Computed values

Q: What does GGA-PBEsol give for strontium and niobium co-doped o-Hf0.5Zr0.5O2 (Pbcn), dopant contents 6.25% Sr and 12.5% Nb of cation sites (zero pressure, one Hf13Zr13Nb4Sr2O64 SQS) (remark: not checked against measurements)?
A: The energy relative to the polar Pca21 phase is 43.2 meV per formula unit.